DFT results

Compound & Symmetry & System & Functional & Remark & Result & measured \\
\hline
yttrium gallium garnet (Y3Ga5O12) & - & - & r2SCAN & - & magnetic moment per atom 0.0 μB per atom & - \\
CaSc4O6 & Cmcm & - & r²SCAN+rVV10 & - & magnetic moment per atom 0.0 μB per atom & - \\
MgAl2O4 & P21/c & - & r2SCAN & - & elongation of the Wulff shape 1.085; particle flatness (Wulff model) 1.54; percentage area of the main crystallographic form in the equilibrium habit 37 %; weighted surface energy of the Wulff shape 1.28 J/m2; E_f of a 5 nm nanoparticle -2.998 eV atom⁻¹; Wulff crystal sphericity 0.88 & MgAl2O4 (spinel, Fd-3m): mean surface energy 1.8 J/m² (surface enthalpy, derived indirectly, oxide melt solution calorimetry) \\
Zn2HfO4 & C2/m & interstitial Al & the study of a defect (r²SCAN, against HSE06's band edges, with one trapped carrier's self-interaction removed) & - & defect formation energy at mid-gap under the most favorable growth conditions 0.25 eV; midgap interstitial formation energy E_form relative to the elemental phase -3.34 eV & - \\
Li5MgPb3 & P63/mcm & - & r2SCAN & - & magnetic moment per atom 0.0 μB per atom & - \\
La4Ge3 & I-43d & ISPIN = 1 & r2SCAN & - & V/N 30 Å³ per atom & - \\
TiMoB & Cmcm & (0 1 0)-oriented surface, sites: 1 & RPA, on RPBE's structures & - & ΔE_H* (RPA) -0.72 eV & - \\
inverse spinel MgGa2O4 & Imma & interstitial B & r2SCAN & may include the filling of a band & binding energy for single-B insertion -3.94 eV & - \\
La2(SO4)3 & R-3c & - & r2SCAN & - & enthalpy of formation -2.3 eV atom⁻¹ & La2(SO4)3 (C2/c): formation enthalpy -3941.3 kJ/mol (298 K) \\
HfCu2Si2 & I4/mmm & - & r2SCAN & - & elongation of the Wulff shape 1; particle flatness (Wulff model) 1.099; percentage area of the main crystallographic form in the equilibrium habit 48 %; weighted surface energy of the Wulff shape 1.28 J/m2; E_f of a 5 nm nanoparticle -0.249 eV atom⁻¹; Wulff crystal sphericity 0.92 & - \\
GdZn2 & Imma & (1 2 1)-oriented surface & r2SCAN & - & electron work function 3.6 eV & - \\
Fe5Ge & P-3m1 & (0001) surface & r²SCAN+rVV10 & - & electron work function 4.7 eV & - \\
Li3Ni4Ge2 & P-3m1 & double counting: fixed, kelvin: 600 & r²SCAN+DMFT at 600 K with a fixed double counting, paramagnetic & - & DMFT gap in the paramagnetic phase 0.0 eV; correlation-induced mass enhancement calculated with DMFT 1.30; Sommerfeld constant per formula unit calculated within DMFT 15.3 mJ/(mol K²); DMFT long-time local moment along one axis in the paramagnetic state, maximum over sites 0.07 μ_B; largest instantaneous local magnetic moment along one axis from DMFT 0.96 μ_B & - \\
Ta2AlC MAX phase & - & (0001)-oriented surface & the study of adsorption in BEEF-vdW (on RPBE's structures) & - & σ(E_ads) of CO from the BEEF-vdW ensemble 0.24 eV & - \\
Ag16BiMg8Ga7F56 & C2/m & - & HSE06 & - & calculated fundamental gap including spin–orbit effects 3.83 eV & - \\
SrPdAs & P63/mmc & - & r2SCAN & - & V/N 24 Å³ per atom & - \\